{"formula": "Al2Sn3SiO11", "sg": "P1, #1", "xc": "optB88-vdW", "remark": "doubtful: it includes the strain energy of another functional's geometry", "energy relative to the composition-weighted average of Al2Si4O11 and Al2Sn4O11 in their P-1 forms [meV per atom]": 174.7}
{"formula": "Al2SnSi3O11", "sg": "P1, #1", "xc": "HSE06+D3(BJ)", "remark": "doubtful: the cell and its end members may not have kept one structure", "energy relative to the composition-weighted average of Al2Si4O11 and Al2Sn4O11 in their P-1 forms [meV per atom]": 71.78}